Within DFT (r2SCAN), Ag2CO3 [P21/m] is found to have a smallest interatomic separation of 1.288 angstrom. KMnS2 [C2/c, No. 15] was studied in DFT-PBE, where its smallest interatomic separation equals 2.182 angstrom. Within DFT-PBEsol, Fe5CoNi4 [P2/m, No. 10] is found to have a smallest interatomic separation of 2.461 angstrom. Within DFT-PBE, Ga2Al2P3As [Cm, No. 8] is found to have a smallest interatomic separation of 2.373 angstrom. Within DFT (LDA), Zr6CN5 [C2/m] is found to have a smallest interatomic separation of 2.259 angstrom. Within DFT (LDA), rutile-type molybdenum dioxide(001) (film thickness 6.7 Å) (remark: doubtful) is found to have a smallest interatomic separation of 1.859 angstrom. Within DFT (LDA), WMoSi4 [C2/m] is found to have a smallest interatomic separation of 2.573 angstrom. Within DFT-PBEsol, Bi3SbS3Te3 [Cm, No. 8] is found to have a smallest interatomic separation of 2.607 angstrom.